Computed values

Q: What does r²SCAN+rVV10 give for the reaction BH3(g) → BH2* + H* (dissociative adsorption) at the two atoms of one dimer (bare Si and bare Si) on clean Si(001)-2×1, strained by +3.0% in its plane (2.51 nm² cell)?
A: The B-Si distance at the transition state (a bond that the reaction forms) is 1.97 Å, the H-Si distance at the transition state (a bond that the reaction forms) is 1.52 Å, the B-H distance at the transition state (a bond that the reaction breaks) is 1.95 Å and the lower bound on the transition state's imaginary frequency is 263 cm-1.